- Sc4TiN5 (space group I4/mmm), (001) surface: the study of adsorption in HSE06+D4 (starting from r²SCAN's structures) HSE06-D4 E$_{ad}$ of O 0.21 eV
- ZrSn2O6 (space group P-31m), start: r²SCAN: GW (G0W0 from r²SCAN) theoretical bandgap energy 5.51 eV
- Ti$_4$TaN$_4$ (space group I4/m): r2SCAN volume 10.6 Å3/atom
- MgBeSn$_2$P$_4$ (space group I$\bar{4}$), (001) surface: r²SCAN+rVV10 (remark: may be polar) surface energy γ 1.09 J/m^2